r2SCAN predicts that TaNbCo4 (F-43m) has an energy of formation of -0.09 eV per atom.